Formula, Space group, Method, Remark, E_f [eV/atom]
HgCd₅Se₂Te₄, No. 156, TM, -, -0.34
SiRu₂O₆, No. 162, HSE06 hybrid DFT, doubtful, -1.40
BaPtTe, No. 187, RPA@r²SCAN, -, -1.26
SrPdSn3, I4mm, AM05, -, -0.60
MgMoIr₂, No. 123, HSE06 hybrid DFT, doubtful: it includes the strain energy of another functional's geometry, -0.40
CaPd2Ge2, I4/mmm, r²SCAN-L, -, -0.67
Y₃FeNi₂, No. 123, r2SCAN meta-GGA, -, -0.06
LaTaSi, No. 129, optB86b-vdW, -, -0.52
Ta₇Pt, No. 139, MACE-MPA-0 (machine-learned potential), -, -0.17
NbRuIrCu, No. 47, mBEEF, -, -0.26
SrNiLiGa, No. 160, rSCAN, doubtful: it includes the strain energy of another functional's geometry, -0.26
YCuSn, No. 186, HSE06 hybrid DFT, -, -0.73
Al₃GaPAs₃, No. 160, DFT-LDA, doubtful: it includes the strain energy of another functional's geometry, -0.47
SrLaNi₄, No. 216, HSE06 hybrid DFT, doubtful: it includes the strain energy of another functional's geometry, -0.06
CaSc2HfO6, R-3, r2SCAN meta-GGA, -, -3.67
MgZn₃Se₄, No. 215, GGA-PBEsol, -, -0.79